Simulation summary

Compound	Space group	Case	Functional	Remark	Result
MoRu3Si2	P4/mmm	-	DFT-PBEsol	-	energy of formation -0.51 eV per atom
CaIn2SnO6	R3	-	MACE-MPA-0 (machine-learned potential)	-	elastic constant C44 56.80 GPa; Poisson's ratio (Hill average) 0.313; longitudinal speed of sound in a polycrystal 5.964 km/s; transverse speed of sound in a polycrystal 3.113 km/s; elastic Debye temperature 435.5 K
ordered Cd₀.₆Hg₀.₄S₀.₈Te₀.₂	Imm2	(100) in-plane biaxial strain of -1.5%	PET-MAD-S 1.6 (machine-learned potential)	without LO-TO splitting	top optical phonon 274 cm⁻¹
K₃Ag₃Sb₂	R3̄m	-	DFT-HSE06	-	calculated smallest direct gap 1.758 eV
ordered AlP₀.₅Sb₀.₅	R3m	[0001] axis strained by +2.25%, remaining dimensions unchanged	DFT-HSE06	-	calculated band gap 0.98 eV
MgTiRuIr	F4̄3m	(111) in-plane biaxial strain of -1%	r2SCAN+rVV10	-	density of states within about 0.2 eV of the Fermi level 0.646 states/eV per atom; mean Fermi velocity 4.726 10⁵ m/s; energy relative to the unstrained cell 3.140 meV/atom; mean in-plane stress, positive in tension -3.491 GPa
LiSeO₃F	C2/m	using the LiSO₃F cell parameters	HSE06+D3(BJ)	without LO-TO splitting	top optical phonon 1051 cm⁻¹
Li₂AgPSeS₃	Cm	-	DFT-r2SCAN	doubtful	mean electron mass 0.62 electron masses
Li₂TlBiBr₆	R3̄	-	GAM	-	volume 36.4 Å³ per atom
Rb2VCl3F	Immm	-	PBE0-1/3	not the ground state	net moment 0.43 μB per atom
O	P4₂/mnm	-	DFT-r2SCAN	-	calculated band gap 2.27 eV
SnGe12Si3	P3m1	+3% biaxial strain in the (0001) plane	DFT-r2SCAN	-	energy relative to the unstrained cell 21.60 meV/atom; mean in-plane stress, positive in tension 4.770 GPa
KNa₂POS₃	Cm	under 0.5 GPa	DFT-PBEsol	-	volume 21.3 Å³ per atom
ZrTa₃Ge₂	I4mm	-	r2SCAN+SOC	-	density of states within about 0.2 eV of the Fermi level 0.322 states/eV per atom
Sr₂AsCl	R3̄m	-	SevenNet-l3i5 (machine-learned potential)	-	volume 31.9 Å³ per atom
ordered W₀.₅Mo₀.₅Ni	Pm	-	DFT-PBEsol	-	resistivity at 300 K 20.4 μΩ cm